Within PBEsol+D3, AlGaAs2 (space group Cm) is found to have a relative energy E_rel (reference: Cm ordering) of -0.528 meV/atom. ZnCd3S4 (space group Pm) (P1-type order, 42% pairs of dissimilar atoms) was studied in MACE-MPA-0 (machine-learned potential), where its relative energy E_rel (reference: Cm ordering) equals -2.925 meV/atom. Cd2SSe (space group P3m1) was studied in MACE-MPA-0 (machine-learned potential), where its relative energy E_rel (reference: Cm ordering) equals 3.573 meV/atom. Within GGA-PBEsol, Y2GeSiO7 (space group C2/m) (C2/m-type order, 100% pairs of dissimilar atoms) is found to have a relative energy E_rel (reference: Cm ordering) of 0.381 meV/atom.